Simulation summary

- Ca4ZnIn in C2/c: DFT (r2SCAN) occupation n_3d per Zn atom 10, Zn 3d-band center vs. EF (occupied states) -7.17 eV, occupation n_5s per In atom 1.7, In 5s-band center vs. EF (occupied states) -5.17 eV, occupation n_5p per In atom 3.8, In 5p-band center vs. EF (occupied states) -1.13 eV
- In3La10As3 in P-62m, #189: DFT (r2SCAN) occupation n_5p per In atom 2.2, In 5p-band center vs. EF (occupied states) -0.99 eV, occupation n_4s per As atom 1.5, As 4s-band center vs. EF (occupied states) -10.49 eV, occupation n_4p per As atom 3.7, As 4p-band center vs. EF (occupied states) -2.64 eV
- FeY2O5 in Pnma, #62: r2SCAN+U occupation n_4d per Y atom 1.1, Y 4d-band center vs. EF (occupied states) -2.72 eV, occupation n_3d per Fe atom 5.6, Fe 3d-band center vs. EF (occupied states) -5.44 eV, occupation n_2p per O atom 4.9, O 2p-band center vs. EF (occupied states) -2.28 eV
- CoNb6As2 in P-62m, #189: DFT (r2SCAN) occupation n_4p per As atom 3.5, As 4p-band center vs. EF (occupied states) -4.89 eV
- GaInZn2La2 in P3m1, #156: DFT (r2SCAN) occupation n_5s per In atom 1.3, In 5s-band center vs. EF (occupied states) -5.70 eV, occupation n_5p per In atom 2.7, In 5p-band center vs. EF (occupied states) -1.73 eV, occupation n_4s per Ga atom 1.3, Ga 4s-band center vs. EF (occupied states) -6.21 eV
- KZn2BO3Cl2 in R32, #155: DFT (r2SCAN) occupation n_2p per O atom 5.2, barycentre of the filled part of the O 2p band referenced to the valence band edge Ev -3.07 eV, occupation n_3p per Cl atom 5.7, barycentre of the filled part of the Cl 3p band referenced to the valence band edge Ev -1.40 eV
- Mg2Sc6ON in Fm-3m, #225: DFT (r2SCAN) occupation n_3d per Sc atom 1.9, Sc 3d-band center vs. EF (occupied states) -1.41 eV, occupation n_2p per O atom 5.0, O 2p-band center vs. EF (occupied states) -6.55 eV, occupation n_2p per N atom 4.3, N 2p-band center vs. EF (occupied states) -4.42 eV
- AlPd2Zr2 in C2/c, #15: DFT (r2SCAN) occupation n_4d per Zr atom 2.9, Zr 4d-band center vs. EF (occupied states) -1.99 eV, occupation n_4d per Pd atom 9.2, Pd 4d-band center vs. EF (occupied states) -3.89 eV, occupation n_3p per Al atom 2.5, Al 3p-band center vs. EF (occupied states) -2.59 eV